r2SCAN meta-GGA gives a P atom occupying an O lattice site (5-fold site) in orthorhombic BaO3 [Aea2] (with 16.7% phosphorus) a net μ_spin per cell of 1 μB and a largest atomic spin magnetic moment of 0.120 μB.